When a neutral Al vacancy in Al1 As2 In2 N1 (Imm2, no. 44) (vs. pure elements, 30 atoms/cell) is calculated with PBEsol, the E_f is 2.5 eV.
We ran PBE+D3(BJ) on a neutral Mo vacancy (next to 6 Te and 2 W) in Mo2 Se1 Te7 W2 (Pm, no. 6) (24-site supercell) and found that its electronic density of states near the Fermi level (within about 0.4 eV) is 0.451 states/eV per atom.
When In2 P1 Sb1 (11-20) (R3m, no. 160) (8.9 Å thick film) is calculated with PBEsol (remark: doubtful: it includes the strain energy of another functional's geometry), the surface energy is 0.5 J/m².
We ran PBE on the (100) surface of YAl3N4 (C2/m) (19.8 Å film) and found that its calculated bandgap energy is 1.2 eV.
We ran LDA on CsRbO (F-43m) and found that its calculated bandgap energy is 1.6 eV.
When As2 Ba1 Co1 Ni1 (100) (I-4m2, no. 119) (4.0 Å thick film) is calculated with PBEsol, the electronic density of states near the Fermi level (within about 0.2 eV) is 0.793 states/eV per atom, the spin polarisation near the Fermi level is -35.77 % and the maximum local spin moment is 0.612 μ_B.
When a neutral Ti vacancy in BaTiO3 (barium metatitanate) (Pm, no. 6) (vs. pure elements, 30 atoms/cell) is calculated with MACE-MPA-0+D3(BJ) (machine-learned potential), the E_f is 13.8 eV.
We ran vdW-DF2 on Ge1 Sb2 Se2 Te2 (R3m, no. 160) and found that its calculated occupied-unoccupied gap is 0.175 eV.
We ran HSE06 on Cd2 Mn3 O8 (P63mc, no. 186) and found that its calculated largest spacing between adjacent energy levels near the Fermi level is 2.265 eV, its calculated occupied-unoccupied gap is 2.265 eV and its maximum local spin moment is 3.041 μ_B.
When Mo5 W1 (P2/m, no. 10) is calculated with PBEsol, the unit-cell edge length a is 2.717 Å, the lattice constant b is 4.437 Å, the lattice constant c is 7.675 Å, the crystallographic density Dx is 11.91 g/cm³, the mean nearest-neighbor separation is 2.711 Å and the ∠(a, c) of the conventional cell is 90.08 deg.
When a neutral O vacancy (3-fold site) in Li1 Na1 Nb2 O6 (R3, no. 146) (40-site supercell) is calculated with PBEsol, the mean outward relaxation of the nearest neighbours around the defect is 0.106 Å and the maximum displacement of a host atom from its unrelaxed position is 0.199 Å.
We ran PBE on Bi1 Li5 (R32, no. 155) and found that its lowest zone-centre optic mode frequency (negative when imaginary) is 101.2 cm^-1.